Calculated properties

Compound, Symmetry, Case, Functional, Electronic density of states near the Fermi level (within about 0.2 eV) [states/eV per atom]
Ti-Nb-Ru compound TiNb2Ru3, "P4/mmm, tetragonal", -, WC, 0.994
orthorhombic CV2, -, "(110) surface plane, film 7.1 angstroms in thickness", DFT (r2SCAN), 0.776